HfSiO4 [I41/amd], Ru substituting for Hf, 1 in 8
functional: HSE06
calculated gap between filled and empty levels: 2.688 eV
net spin moment of the cell: 4 μB
largest spin moment on one atom: 3.044 μB

tetragonal AuSn₅P₄(100) surface [I4/mmm], 5.9 Å film
functional: PBEsol
remark: doubtful: the cell's symmetry or starting geometry may have kept it from a lower structure
distance between the film's outermost nuclei: 3.947 Å

triclinic CoNiPt₂ [P-1]
functional: SevenNet-l3i5 (machine-learned potential)
bulk modulus: 233 GPa

Gd2NCl3 [Pbcn], neutral Cl vacancy (8-fold site), 24-atom cell
functional: HSE06
remark: doubtful: the run may have ended in a false, metastable or unconverged electronic or spin state
calculated widest gap near the Fermi level: 2.532 eV
calculated gap between filled and empty levels: 0.000 eV
net spin moment of the cell: 56.5 μB

monoclinic Sc₂Cu₂Zn₃(100) surface [C2/m], 8.3 Å film
functional: LDA
density of states within about 0.2 eV of the Fermi level: 0.766 states/eV per atom

In2Al4As3Sb3 [P3m1], neutral Al-on-Sb antisite (site 2 of 3), 48-atom cell
functional: PBEsol
mean outward shift of the defect site's first shell of neighbours: -0.062 Å
largest shift of a host atom: 0.089 Å

orthorhombic Ta₂NbMoB₄ [Amm2], Hᵢ[0] defect, 24-atom cell, from the pure elements
functional: r2SCAN
defect formation energy: 0.91 eV

rhombohedral InAl₆P₄As₃ [R3m], V_P[0] defect (site 1 of 4), 42-atom cell
functional: PBEsol
remark: doubtful: it relaxed to a cell whose proportions differ from the given one's by over 8%
net spin moment of the cell: 0.750 μB
largest spin moment on one atom: 0.068 μB